Computed values

| crystal | system | method | remark | cobalt 2p3/2 electron binding energy below the Fermi level after calibration against a single experimental peak [eV] |
|---|---|---|---|---|
| uncovered (0001) face of cobalt | surface Co atom (bonded to H and 9 Co; level with the adsorbate-free surface's top heavy atom; one of 2 alike) beside reacted MeSH (split into CH3S (on Co) and H (on Co)), coverage = 1.19/nm2 | r2SCAN ΔSCF on r2SCAN+rVV10 geometries | its lab check passed, but had no case like this; its calibration, in a metal, may not carry over; other products may be lower; about the mean of a spin-split line | 778.39 |
| clean CoSi2(111) with the surface stacking sequence Si/Co/Si | surface Co atom (bonded to 7 Si, and to Zr of the adsorbate; 0.6 Å below the adsorbate-free surface's top heavy atom; one of 3 alike) beside intact adsorbed Zr(NMe2)4, coverage = 0.91/nm2 | PBEsol ΔSCF on r2SCAN+rVV10 geometries | its lab check passed, but had no case like this; its calibration, in a metal, may not carry over | 778.44 |
| uncovered (111) face of copper | Co atom (bonded to 7 C, and to Cu of the surface) of intact adsorbed CoCp(CO)2, coverage = 1.14/nm2 | PBEsol ΔSCF on r2SCAN+rVV10 geometries | its lab check passed, but had no case like this; its calibration, in a metal, may not carry over; less sure for a transition metal in a compound | 779.17 |